With DFT (r2SCAN), we obtain for α-AlO(OH) a magnetic moment per atom of 0.0 Bohr magnetons per atom.
Calculations on Mn2Co4SiB [No. 123] with DFT (r2SCAN) yield a mean atomic volume of 10 Å³ per atom.
Calculations on Y2Mn2GaSi [No. 99] with DFT (PBE) yield a magnetic moment per atom of 0.0 Bohr magnetons per atom.
Calculations on CrVO3 [No. 161] with r2SCAN+U yield a misfit strain for the best symmetry-preserving match to SrTiO3(111) of 4 %.
With DFT (r2SCAN), we obtain for Li2MgF4 [No. 74] a mean atomic volume of 10 Å³ per atom.
With DFT (r2SCAN), we obtain for Lu2CBr [No. 194] a mass density of 9.60 g/cm³, an energy above the convex hull of competing phases of 20 meV atom⁻¹, an E_coh of 5.49 eV per atom and a total DOS at the Fermi energy of 0.45 per eV per atom.
Calculations on SrZn(CO3)2 [No. 118] with DFT (r2SCAN) (remark: without LO-TO splitting) yield a highest phonon wavenumber at q = 0 (without LO–TO splitting) of 1637 1/cm.
Calculations on AlCrO3 [No. 148] with r2SCAN+U yield a ΔH_f of -2.9 eV per atom.
Calculations on LaYMn2Si2 [No. 99] with DFT (r2SCAN) yield a magnetic moment per atom of 0.0 Bohr magnetons per atom.
Calculations on HfRh [Pm-3m] with DFT (PBEsol) yield an incompressibility of 194 GPa.
Calculations on Mn2NiSn [No. 216] with DFT (r2SCAN) yield a mass density of 8.04 g/cm³, an energy above the convex hull of competing phases of 58 meV atom⁻¹, an E_coh of 3.71 eV per atom and a total DOS at the Fermi energy of 0.57 per eV per atom.
Calculations on CuNi3O4 [Pm-3m] with DFT (r2SCAN) yield a maximum magnetic moment on an individual atom of 1.58 μ_B, a saturation magnetisation μ_0M_s of 0.00 T and a modulus of the electron spin polarization P(E_F) of 0.0 %.